{"formula": "Pt5Se4", "sg": "P21/c", "xc": "r²SCAN", "remark": "metallic, and in good metals electrons carry most of the heat", "electronic thermal conductivity by Wiedemann Franz at 300 K (PBEsol) [W/(m K)]": 33, "bulk over shear modulus": 2.68, "longitudinal sound speed [km/s]": 4.12, "transverse sound speed [km/s]": 2.06, "mean sound speed [km/s]": 2.31, "Debye temperature [K]": 258, "minimum lattice thermal conductivity [W/(m K)]": 0.65}